[PBEsol] monoclinic CsRb3Au2Bi2 (Pm, No. 6): electron effective mass = 0.22 electron masses
[r²SCAN] rhombohedral In4PSb3 (R3m, No. 160) (remark: without LO-TO splitting): highest zone-center phonon = 297 cm⁻¹
[HSE06] trigonal Ti6CN5 (P-3m1, No. 164): formation energy = -1.72 eV per atom
[PBEsol] orthorhombic Pt5Cd (Cmmm, No. 65): density of states within about 0.2 eV of the Fermi level = 0.941 states/eV per atom, shear modulus (Hill average) = 72.11 GPa, Young's modulus (Hill average) = 196.9 GPa, Poisson's ratio (Hill average) = 0.365, longitudinal speed of sound in a polycrystal = 4.179 km/s, transverse speed of sound in a polycrystal = 1.926 km/s